formula & case & method & remark & result \\
\hline
amorphous HfO$_2$ with 6.7 OH/nm² & reaction O-H* + HfCp(OMe)3 → O-Hf(OMe)3* + CpH (HfCp(OMe)3 = (cyclopentadienyl)trimethoxohafnium) at a full inhibitor layer of butanethiol (bound by BuSH + OH* → C4H9S* + H2O; 3.3 per nm²), less one molecule per cell,, supercell area 1.19 nm², p$_{gas}$ = 10 Pa & transition-state theory on HSE06-D3(BJ)//r²SCAN+rVV10 & not checked against measurements; one patch of a glass that a learned potential made; with estimated vibrations & log k (base 10, k in s⁻¹) for the surface reaction from the adsorbed state at 250 °C -2.4 \\
α-cristobalite SiO2(101) with 4.9 OCH3 per nm² & reaction RuO4 → RuO4* (with its Ru=O added across a bond of the surface's Si, which opens), 1.63 nm² cell, gas at 10 Pa & transition-state theory on HSE06-D3(BJ)//r²SCAN+rVV10 & r2SCAN+rVV10 missed its lab check on sticking probabilities; with estimated vibrations & log k (base 10, k in s⁻¹) for the surface reaction from the adsorbed state at 250 °C -9.2 \\
pristine TiN(100) & reaction MoCl5 → MoCl5* (between the inhibitors) at a full inhibitor layer of 1,2-ethanedithiol (bound by ethanedithiol → C2H5S2* + ½ H2; 3.4 per nm²), supercell area 1.78 nm², p$_{gas}$ = 10 Pa & transition-state theory on optB88-vdW//r²SCAN+rVV10 & not checked against measurements; from a constrained structure, not a true saddle; its electronic state is in doubt; the adsorbed precursor is ionized, so this holds only at about one per cell; the inhibitors move aside, over an unknown barrier; the reference layer relaxed to a lower form; the top may be a constrained point on the way into the layer; with estimated vibrations & log k (base 10, k in s⁻¹) for the surface reaction from the adsorbed state at 400 °C 8.1 \\
pristine Cu(111) & reaction [C4H2S]H* + RuO4 → [C4H2S]ORuO2(OH)* at a full inhibitor layer of thiophene (bound by thiophene → C4H3S* + ½ H2; 4.7 per nm²), supercell area 1.48 nm², p$_{gas}$ = 10 Pa & transition-state theory on rev-vdW-DF2//r²SCAN+rVV10 & not checked against measurements; the adsorbed precursor is ionized, so this holds only at about one per cell; with estimated vibrations & log k (base 10, k in s⁻¹) for the surface reaction from the adsorbed state at 250 °C 5.8 \\
fully H-covered 4H-SiC(0001) with one adatom on each top Si site & reaction Si-H* + MoF6 → Si-MoF5* + HF, supercell area 0.98 nm², p$_{gas}$ = 10 Pa & transition-state theory on optB88-vdW//r²SCAN+rVV10 & r2SCAN+rVV10 missed its lab check on sticking probabilities; an electron probably moves on adsorption; its electronic state is in doubt; on the hexagonally stacked one of this polytype's two terraces; with estimated vibrations & log k (base 10, k in s⁻¹) for the surface reaction from the adsorbed state at 250 °C -12.9 \\
Ge(100)-(2×1):H with one H per dimer atom & reaction Ge-H* + SiHCl3 → Ge-SiHCl2* + HCl, supercell area 1.28 nm², p$_{gas}$ = 10 Pa & transition-state theory on HSE06-D3(BJ)//r²SCAN+rVV10 & r2SCAN+rVV10 missed its lab check on sticking probabilities; with estimated vibrations & log k (base 10, k in s⁻¹) for the surface reaction from the adsorbed state at 250 °C -3.5 \\
pristine Ru(0001) & reaction [C6H5S]* + Ru(tmm)(CO)3 → [C6H5S]Ru(tmm)(CO)2* + CO (Ru(tmm)(CO)3 = tricarbonyl(trimethylenemethane)ruthenium) at a full inhibitor layer of benzenethiol (bound by PhSH → C6H5S* + ½ H2; 1.9 per nm²), supercell area 1.57 nm², p$_{gas}$ = 10 Pa & transition-state theory on rev-vdW-DF2//r²SCAN+rVV10 & not checked against measurements; from a constrained structure, not a true saddle; with estimated vibrations & log k (base 10, k in s⁻¹) for the surface reaction from the adsorbed state at 250 °C 2.3 \\
wz-CoO(0001) with 5.7 bridging OH nm⁻², as a model of the native oxide on cobalt & reaction MoO2Cl2 → MoO2Cl* + Cl* at a full inhibitor layer of aniline (bound by aniline + OH* → C6H6N* + H2O; 3.6 per nm²), supercell area 1.40 nm², p$_{gas}$ = 10 Pa & transition-state theory on optB88-vdW//r²SCAN+rVV10 & not checked against measurements; a higher saddle may lie on the way; from a constrained structure, not a true saddle; this method nearly closes the oxide's gap; with estimated vibrations & log k (base 10, k in s⁻¹) for the surface reaction from the adsorbed state at 400 °C 11.1 \\
amorphous Al$_2$O$_3$ with 7.2 OH/nm² & reaction O-[C3H9Si]* + InMe3 → O-InMe2* + [C3H9Si]Me (InMe3 = trimethylindium) at a full inhibitor layer of (dimethylamino)trimethylsilane (bound by SiMe3(NMe2) + H* → SiC3H9* + C2H7N; 2.7 per nm²), less one molecule per cell,, supercell area 1.11 nm², p$_{gas}$ = 10 Pa & transition-state theory on HSE06-D3(BJ)//r²SCAN+rVV10 & not checked against measurements; its electronic state is in doubt; one patch of a glass that a learned potential made; the slab has a lower form; with estimated vibrations & log k (base 10, k in s⁻¹) for the surface reaction from the adsorbed state at 250 °C -22.9 \\
a-Si$_2$N$_2$O surface with 1.7 NH$_2$ nm⁻², 3.4 OH nm⁻² and 3.4 NH nm⁻² & reaction O-H* + Ru(PhEt)(Et-chd) → O-Ru(Et-chd)(PhEt·H)* (Ru(PhEt)(Et-chd) = (1-ethyl-1,4-cyclohexadiene)(ethylbenzene)ruthenium), supercell area 1.18 nm², p$_{gas}$ = 10 Pa & transition-state theory on optB88-vdW//r²SCAN+rVV10 & r2SCAN+rVV10 missed its lab check on sticking probabilities; a higher saddle may lie on the way; a lower path may exist; an unconfirmed saddle; crowded by its periodic images; from a constrained structure, not a true saddle; its edge-sharing tetrahedra may be unusually reactive; one patch of a glass that a learned potential made; the slab has a lower form; with estimated vibrations & log k (base 10, k in s⁻¹) for the surface reaction from the adsorbed state at 250 °C -1.7 \\
Si(100)-(2×1), with one Cl on each dimer atom & reaction Hf(MeCp)2Me(OMe) → HfC13H17O(Cl)* + CH3* (in which the surface's Si-Cl bond parts, with what it took from the surface in brackets; Hf(MeCp)2Me(OMe) = methoxo(methyl)bis(methylcyclopentadienyl)hafnium), 1.18 nm² cell, gas at 10 Pa & transition-state theory on HSE06-D3(BJ)//r²SCAN+rVV10 & r2SCAN+rVV10 missed its lab check on sticking probabilities; with estimated vibrations & log k (base 10, k in s⁻¹) for the surface reaction from the adsorbed state at 250 °C -5.8 \\
pristine W(110) & reaction [C4H9S]* + AlMe2(OiPr) → Me* + [C4H9S]AlMe(OiPr) (AlMe2(OiPr) = isopropoxodimethylaluminium) at a full inhibitor layer of butanethiol (bound by BuSH → C4H9S* + ½ H2; 6.1 per nm²), supercell area 1.48 nm², p$_{gas}$ = 10 Pa & transition-state theory on rev-vdW-DF2//r²SCAN+rVV10 & not checked against measurements; an inhibitor lifts off the surface, over an unknown barrier; from a constrained structure, not a true saddle; with estimated vibrations & log k (base 10, k in s⁻¹) for the surface reaction from the adsorbed state at 250 °C -23.7 \\
bare NiAl(110) & reaction [C6H6N]* + Ru(EtCp)2 → EtCp* + [C6H6N]Ru(EtCp) (Ru(EtCp)2 = bis(ethylcyclopentadienyl)ruthenium) at a full inhibitor layer of aniline (bound by aniline → C6H6N* + ½ H2; 4.3 per nm²), less one molecule per cell,, 0.92 nm² cell, gas at 10 Pa & transition-state theory on rev-vdW-DF2//r²SCAN+rVV10 & not checked against measurements; a higher saddle may lie on the way; a lower path may exist; crowded by its periodic images; from a constrained structure, not a true saddle; with estimated vibrations & log k (base 10, k in s⁻¹) for the surface reaction from the adsorbed state at 250 °C -24.1 \\
β-Si3N4(0001) with 6.0 OH and 6.0 NH per nm², carrying the product of Ru(chd)(CO)3 → Ru(chd)(CO)2* + CO & reaction Ru(chd)(CO)2* + H2 → RuH(CO)2(chd·H)* (and then RuC8H10O2 leaves to the gas), 1.50 nm² cell, gas at 10 Pa & transition-state theory on rev-vdW-DF2//r²SCAN+rVV10 & not checked against measurements; a higher saddle may lie on the way; a lower path may exist; an unconfirmed saddle; the adsorbed and transition states count from slightly different forms of the surface; the reference surface relaxed to a lower form; the saddle may be that of another motion; the slab has a lower form; with estimated vibrations & log k (base 10, k in s⁻¹) for the surface reaction from the adsorbed state at 250 °C 1.7 \\
bare Co(0001) & reaction Ru(tmm)(CO)3 → Ru(tmm)(CO)2* + CO* (Ru(tmm)(CO)3 = tricarbonyl(trimethylenemethane)ruthenium) at a full inhibitor layer of 3-hexyne (bound by hexyne → C6H9* + ½ H2; 3.4 per nm²), 1.47 nm² cell, gas at 10 Pa & transition-state theory on rev-vdW-DF2//r²SCAN+rVV10 & not checked against measurements; from a constrained structure, not a true saddle; the top is only an upper limit; the top may be a constrained point on the way into the layer; with estimated vibrations & log k (base 10, k in s⁻¹) for the surface reaction from the adsorbed state at 250 °C -10.6 \\
pristine Rh(111) & reaction Hf(NMe2)4 → C8H23HfN4* + H* (by C-H scission; Hf(NMe2)4 = tetrakis(dimethylamido)hafnium) at a full inhibitor layer of butanethiol (bound by BuSH → C4H9S* + ½ H2; 7.0 per nm²), supercell area 0.99 nm², p$_{gas}$ = 10 Pa & transition-state theory on optB88-vdW//r²SCAN+rVV10 & not checked against measurements; a surface atom is drawn up, over an unknown barrier; from a constrained structure, not a true saddle; its electronic state is in doubt; r2SCAN+rVV10's magnetism here may be an artefact; with estimated vibrations & log k (base 10, k in s⁻¹) for the surface reaction from the adsorbed state at 250 °C -61.9 \\